Simulation summary

| compound | system | functional | remark | nuclear quadrupole coupling constant C_Q of ¹⁷O [MHz] |
|---|---|---|---|---|
| non-crystalline InGaZnO4 | O atom (bonded to 2 In and 2 Zn; 3.99 Å from the defect) at an O vacancy holding one H (charge -1; as H on metal; the missing O was bonded to 1 In, 1 Ga and 1 Zn; nearest metals In at 1.5 Å, Ga at 1.6 Å, Ga at 2.6 Å, Ga at 3.5 Å and Ga at 3.6 Å) | LAK on r2SCAN geometries | such values missed their lab check; a learned potential made the glass; the structure isn't a minimum in HSE06; metals trap two of the electrons, and in HSE06 such forms are almost never as stable as charge +1 | 2.11 |